Simulation summary

[r2SCAN meta-GGA] Hf3ZrO8 (space group Amm2): lattice constant a = 3.583 Å, lattice constant b = 7.165 Å, lattice constant c = 10.42 Å
[DFT (PBE)] Pt4SSe7, Fe-for-Pt substitution (Fe_Pt) (site 1 of 3) in a sheet, 1 in 8: lattice constant a = 6.402 Å, lattice constant b = 7.402 Å, height between the outermost atoms = 2.698 Å, mean distance from the doped site to its 6 nearest neighbours = 2.431 Å, change in area per atom = -1.407 %
[r2SCAN meta-GGA] CdZnO2 (space group P3m1): lattice constant a = 3.396 Å, lattice constant c = 11.27 Å
[r2SCAN meta-GGA] hexagonal PtAs (space group No. 194): lattice constant a = 3.878 Å, lattice constant c = 5.468 Å
[DFT (PBEsol)] hexagonal TaNb2N3 (space group No. 187), Bi-for-Nb substitution (Bi_Nb), under +1.5% of biaxial strain in the (0001) plane, 1 in 8: lattice constant a = 2.975 Å, lattice constant c = 8.698 Å, mean distance from the doped site to its 6 nearest neighbours = 2.419 Å, change in volume per atom = 1.817 %
[r2SCAN meta-GGA] monoclinic Y2TaNbO8 (space group No. 3), N-for-O substitution (N_O) (site 3 of 4), 12.5% N: lattice constant a = 5.068 Å, lattice constant b = 5.427 Å, lattice constant c = 5.472 Å, mean distance from the doped site to its nearest neighbour = 1.978 Å, change in volume per atom = 1.647 %
[DFT (PBE)] orthorhombic FeNiB2 (space group No. 31): lattice constant a = 3.074 Å, lattice constant b = 5.197 Å, lattice constant c = 3.960 Å, density = 7.149 g/cm³, mean distance to the nearest neighbour = 1.966 Å, shortest distance between two atoms = 1.845 Å
[DFT (PBE)] orthorhombic BaCa3Zn2N4 (space group No. 38), C-for-N substitution (C_N) (site 2 of 4), 1 in 12: lattice constant a = 5.310 Å, lattice constant b = 5.390 Å, lattice constant c = 12.77 Å, mean distance from the doped site to its nearest neighbour = 1.875 Å, change in volume per atom = 0.314 %
[DFT (PBE)] rhombohedral GaAlN2 (space group No. 160), Zn-for-Ga substitution (Zn_Ga), 1 in 7: lattice constant a = 3.160 Å, lattice constant c = 15.59 Å, mean distance from the doped site to its 4 nearest neighbours = 2.024 Å, change in volume per atom = 0.339 %
[DFT (PBE)] CdSe (space group Fm-3m): lattice constant a = 5.742 Å, density = 6.713 g/cm³, mean distance to the nearest neighbour = 2.871 Å, mean distance from Se to its 6 nearest neighbours = 2.871 Å [observed: CdSe (wurtzite, P63mc): density = 5.6738 g/cm³ (298 K, X-ray density)]
[DFT (PBE)] orthorhombic ScCoSn (space group No. 69), Ni-for-Co substitution (Ni_Co), 25% Ni: lattice constant a = 5.438 Å, lattice constant b = 8.633 Å, lattice constant c = 9.235 Å, mean distance from the doped site to its 10 nearest neighbours = 2.732 Å, change in volume per atom = 0.256 %
[r2SCAN meta-GGA] tetragonal yttrium dicarbide (space group No. 139), Sc-for-Y substitution (Sc_Y), 1 in 8: lattice constant a = 3.653 Å, lattice constant c = 6.139 Å, mean distance from the doped site to its 10 nearest neighbours = 2.564 Å, change in volume per atom = -1.999 %